formula	symmetry	case	functional	remark	result
Fe3Ta2Ti	P4/mmm, no. 123	neutral Ti vacancy (VTi), 24-atom supercell	r2SCAN meta-GGA	doubtful	mean radial shift ⟨Δr⟩ of the defect's first neighbours (negative if inward) -0.042 Å; largest atomic shift in the host crystal 0.044 Å
Mo3TiSe3Te5	P1, no. 1	neutral Ti antisite on the Mo site (TiMo) (next to 1 Se and 5 Te), 24-atom supercell, referenced to the pure elements	PET-OMAD-S (machine-learned potential)	doubtful: it includes the strain energy of another functional's geometry	formation energy -1.0 eV
YZrN2	R-3m	(10-10) surface, 9.5 Å film	DFT-LDA	-	work function Φ 3.3 eV
PdLa2BaO5	P4/mbm, no. 127	Cl substituting for O (ClO) (6-fold site), 1/20 substitution	HSE06 hybrid DFT	-	lattice parameter a 6.932 Å; cell length c 6.040 Å; average distance from the impurity site to its closest neighbour 2.331 Å; relative change in volume per atom 3.822 %
Cu2Nb	I4/mmm, no. 139	(100) face, film 8.1 angstroms in thickness	vdW-DF3-opt2	-	work function Φ 4.5 eV
Hf3Pt2PdZnIn2	-	(010) film, about 13 Å thick ({10-10} on the underlying hexagonal axes), with Cd for the outermost In	r2SCAN meta-GGA	-	work function Φ 4.2 eV
Ir9HfSc2	P4/mmm, no. 123	neutral Hf antisite on the Ir site (HfIr) (site 2 of 4), 24-atom supercell	r2SCAN meta-GGA	-	mean radial shift ⟨Δr⟩ of the defect's first neighbours (negative if inward) 0.057 Å; largest atomic shift in the host crystal 0.186 Å
PbSn3SSeTe2	I4mm, no. 107	-	r2SCAN meta-GGA	doubtful: it includes the strain energy of another functional's geometry	mixing energy relative to Pb4SSeTe2 and Sn4SSeTe2 in the P4mm structure 2.404 meV atom⁻¹
ZrSnS2Se2	P3m1	As substituting for S (next to 3 Zr), 1 in 8	rev-vdW-DF2	-	ΔE_sub 2.5 eV
GaSe	-	neutral Ga-on-Se antisite in a sheet, 36-atom cell	r2SCAN meta-GGA	doubtful	work function Φ 5.0 eV
NiLi2O2	-	slab model of the (0001) surface, roughly 10 Å in thickness, outermost Li sites occupied by Cu	DFT (PBEsol)	-	magnetic moment 0.4 μB per atom
θ-TaN	P-6m2	Cr substituting for Ta, 1 in 18	r2SCAN meta-GGA	-	ΔE_sub 2.3 eV
HfTa2Nb3N6	P-6m2	S substituting for N (next to 6 Nb), 1 in 24	DFT-LDA	-	density of states within about 0.4 eV of the Fermi energy 0.241 states/eV per atom
Cu10MgSr	Pmmm, no. 47	neutral Cu vacancy (VCu) (site 5 of 5), 24-atom supercell, referenced to the pure elements	PET-OMAD-S (machine-learned potential)	-	formation energy 1.1 eV
AlCu2Ni	I-4m2, no. 119	(100) face, film 7.2 angstroms in thickness	r²SCAN+rVV10	-	work function Φ 4.6 eV
Mo3Nb2Ti	Amm2, no. 38	(110) face, film 7.8 angstroms in thickness	vdW-DF3-opt2	-	density of states within about 0.2 eV of the Fermi energy 1.193 states/eV per atom
CuLa3O6	P2/m, no. 10	(110) face, film 12.6 angstroms in thickness	HSE06 hybrid DFT	-	E_vac − E_VBM 6.1 eV
Al6Ni2CoRu3	I4/mmm, no. 139	neutral Co antisite on the Ru site (CoRu) (site 2 of 2), 24-atom supercell	r2SCAN meta-GGA	-	density of states within about 0.4 eV of the Fermi energy 0.308 states/eV per atom
NiRh4La2As3	C222, no. 21	-	DFT (PBEsol)	doubtful: it relaxed to a cell whose proportions differ from the given one's by over 8%	density of states within about 0.4 eV of the Fermi energy 0.803 states/eV per atom; spin polarisation near the Fermi level -4.95 %; highest spin moment of any atom 0.220 Bohr magnetons
MoVSi	P-62m, no. 189	(10-10) face, film 5.7 angstroms in thickness	DFT-LDA	-	work function Φ 5.2 eV
CoFeMn2N4	I-4, no. 82	Cd substituting for Co (CdCo), 1/4 substitution	HISS	-	density of states within about 0.4 eV of the Fermi energy 0.196 states/eV per atom
InPt2Ba5	Fmmm, no. 69	Zn substituting for In (ZnIn), 1/4 substitution	r2SCAN meta-GGA	-	lattice parameter a 12.17 Å; cell length b 12.20 Å; cell length c 16.09 Å; average bond length at the dopant site (10 nearest neighbors) 3.768 Å; relative change in volume per atom -0.726 %
PdRb2Br4Cl2	I4/mmm, no. 139	(101) face, film 17.6 angstroms in thickness	TASK	-	E_vac − E_VBM 6.5 eV
WSeTe	C2/m, no. 12	two-dimensional structure, 4L	HLE17	-	work function Φ 5.8 eV
VRh	Cmmm	(100) surface, 8.6 Å film	HSE06 hybrid DFT	-	work function Φ 4.6 eV
AlPtY	Pnma, no. 62	(010) face, film 4.4 angstroms in thickness	r2SCAN meta-GGA	-	work function Φ 3.7 eV
Nb6Mo5Ru	Immm	(001) surface, 13.5 Å film	HISS	-	work function Φ 4.6 eV
BaPdZn2	R3m	(11-20) surface, 8.8 Å film	HSE12s	-	calculated band-gap energy 0.0 eV
ZnHgS2	Pmn21, no. 31	-	GLLB-SC	-	calculated band-gap energy 1.3 eV
HfTiCrIr	I4/mmm	-	PBEsol+SOC	-	magnetic moment 0.2 μB per atom
AuAgRuO5	Imm2, no. 44	-	rev-vdW-DF2	-	mixing energy relative to RuAg2O5 and RuAu2O5 in the I4mm structure -51.94 meV atom⁻¹
CdPb4Te5	-	slab model of the (100) surface, ≈8-Å-thick layer, film plane {322} in the underlying cubic frame, outermost Te exchanged for S	HISS	-	calculated band-gap energy 1.0 eV